{"compound": "rhombohedral B4C", "space_group": "R-3m", "method": "r2SCANh", "lattice constant a [Å]": 5.624, "c lattice constant [Å]": 12.055, "experimental value": "a = 5.6, c = 12.12 Å"}